DFT results

1. amorphous InGaZnO4 (cooled at 3 K/ps), Zn atom (bonded to 5 O; 3.17 Å from the defect) at an O vacancy (charge +2; the missing O was bonded to 2 In, 1 Ga and 1 Zn; nearest metals Zn at 2.0 Å, In at 2.4 Å, Ga at 2.6 Å, In at 2.8 Å and Zn at 3.2 Å): r2SCAN meta-GGA (remark: not checked against measurements; a learned potential made the glass; without the cell's charged background, about 0.2 eV higher per unit of positive charge; with the core hole its sign may differ) initial-state chemical shift of the Zn 1s binding energy from its mean in the defect-free film -0.28 eV, defect-induced initial-state shift in the Zn 1s binding energy of the same atom 0.17 eV